DFT results

According to DFT (r2SCAN), the Ta-Sn pair (Ta_Hf–Sn_Hf) in monoclinic hafnia (P2_1/c) (net magnetization 1 μB (q = 0), 0 μB (q = -1)) (remark: one charge is never the lowest (negative U); such barriers missed their lab check, and real ones can be far lower) has an electron capture barrier from Marcus theory (initial charge state 0) of 0.01 eV. According to DFT (r2SCAN), an As substitutional on Ga (As_Ga) in β-gallium(III) oxide (C2/m) (6-fold O-coordinated Ga site, mean distance 2.00 Å, total magnetic moment 1 μB for q = +1 and 0 μB for q = 0, metastable configuration for q = +1) (remark: one charge is never the lowest (negative U); such barriers missed their lab check, and real ones can be far lower) has an electron capture barrier from Marcus theory (initial charge state +1) of 0.00 eV.